Simulation summary

PET-MAD-S 1.6 (machine-learned potential) predicts that AlBP2 (P3m1) has a ΔHf of -0.28 eV atom⁻¹.

PBEsol gives WMoP2Cl2 (P-6m2) (remark: doubtful: it includes the strain energy of another functional's geometry) a ΔHf of -0.09 eV atom⁻¹.